Simulation summary

r²SCAN predicts that BaIrPtS2O4 (C2) (remark: doubtful: the cell and its end members may not have kept one structure) has an energy of mixing from BaIrPtO6 and BaIrPtS6 in the P312 structure of 37.49 meV/atom. optB86b-vdW predicts that BaIrPtS4O2 (C2) (remark: doubtful: it includes the strain energy of another functional's geometry) has an energy of mixing from BaIrPtO6 and BaIrPtS6 in the P312 structure of -20.49 meV/atom.